First-principles data

| Crystal | Case | Functional | Remark | Result |
|---|---|---|---|---|
| α-cristobalite SiO<sub>2</sub>(101) with a single-silanol density of 4.9 nm⁻² | reaction O-Al(iBu)2* → O-AlH(iBu)* + Me2C=CH2 (β-hydride elimination; following O-H* + Al(iBu)3 → O-Al(iBu)2* + isobutane; the grafted Al is bonded to one O and one OH of the surface), lateral cell size 1.63 nm² | r2SCAN+rVV10 | not checked against measurements; a higher saddle may lie on the way | reaction barrier 1.71 eV; reverse energy barrier from the product state before desorption 0.51 eV |
| H-terminated Si(100)-(2×1) with one H per dimer atom | reaction Si-H* + Ge2H6 → Si-GeH3* + GeH4 (ligand exchange on a hydrogen-ended surface; GeH3 = germyl), lateral cell size 1.18 nm² | rev-vdW-DF2//r2SCAN+rVV10 | not checked against measurements | activation energy from the adsorbed state 2.20 eV; E<sub>TS</sub> relative to the separated reactants 1.83 eV; reverse energy barrier from the product state before desorption 1.00 eV; effective activation barrier E<sub>eff</sub> (maximum height of any state above any preceding state, desorption included) 2.20 eV |